Simulation summary

An O atom (bonded to 2 In and 1 Ga; 3.83 Å from the defect) at an O vacancy (charge +2; the missing O was bonded to 2 In and 1 Zn; nearest metals In at 1.9 Å, In at 2.3 Å, Zn at 2.4 Å, Ga at 3.4 Å and Ga at 3.5 Å) in InGaZnO₄ (amorphous) was studied in r²SCAN (remark: not checked against measurements; a learned potential made the glass; includes a lasting rearrangement of the glass; without the cell's charged background, about 0.2 eV higher per unit of positive charge; with the core hole its sign may differ), where its initial-state O 1s core-level shift (CLS) from the mean O binding energy in the defect-free film equals -0.48 eV and its O 1s binding energy shift without final-state effects, relative to the same atom in the absence of the defect equals 0.02 eV.